Computed values

According to r2SCAN, C3Nb2Ti2 [C2/m, no. 12] has a shear modulus of 135 GPa and a Young's modulus E of 336 GPa.
At the r2SCAN+rVV10 level, AsGa2LiSe2 [I-4m2, no. 119] shows a shear modulus of 25 GPa and a Young's modulus E of 65 GPa.
According to r2SCAN+rVV10, BaInSb [Pnma] has a shear modulus of 18 GPa and a Young's modulus E of 46 GPa.
According to r2SCAN, magnesium orthotitanate (Mg2TiO4) [P4322, no. 95] has a shear modulus of 79 GPa and a Young's modulus E of 203 GPa.
At the r2SCAN level, HgRuSc2 [P4/mmm, no. 123] shows a shear modulus of 47 GPa and a Young's modulus E of 124 GPa.
According to r2SCAN+rVV10, RhGa15Ge4Sb8Te4 [Cm] has a shear modulus of 26 GPa and a Young's modulus E of 68 GPa.
At the r2SCAN+rVV10 level, La5PdSe4 [I4/mmm, no. 139] shows a shear modulus of 33 GPa and a Young's modulus E of 85 GPa.
According to r2SCAN+rVV10, ZnSb2Te4 [R-3m] has a shear modulus of 11 GPa and a Young's modulus E of 31 GPa.
At the r2SCAN+rVV10 level, Sr8HgBi5 [I-4] shows a shear modulus of 14 GPa and a Young's modulus E of 37 GPa.
According to PBEsol, CoFeSi2 [P21, no. 4] has a shear modulus of 138 GPa and a Young's modulus E of 346 GPa.
At the r2SCAN level, Cu5S4 [I-42m, no. 121] shows a shear modulus of 29 GPa and a Young's modulus E of 80 GPa.
According to r2SCAN+rVV10, BiIn3Te [P3m1, no. 156] has a shear modulus of 11 GPa and a Young's modulus E of 30 GPa.
According to r2SCAN+rVV10, Ge2Hf2Nb [P4/mbm, no. 127] has a shear modulus of 104 GPa and a Young's modulus E of 258 GPa.
At the r2SCAN level, InRh2Sc6 [Immm, no. 71] shows a shear modulus of 31 GPa and a Young's modulus E of 84 GPa.
At the r2SCAN level, Au6Ca [C2/c, no. 15] shows a shear modulus of 21 GPa and a Young's modulus E of 59 GPa.
At the r2SCAN level, Hg3Mg8MoS12 [P1, no. 1] shows a shear modulus of 17 GPa and a Young's modulus E of 47 GPa.